compound, space group, method, spin contribution to the total magnetic moment with SOC [μB per formula unit]
rhombohedral Hf3Pd2Zn7, No. 166, r²SCAN, 2.28
monoclinic Cs7Au4F, No. 12, r²SCAN, 0.80